Computed values

formula	symmetry	case	theory	atomic volume [Å³ per atom]
nickel aluminum germanide NiAlGe	F4̄3m	at 8 GPa	DFT (LDA)	13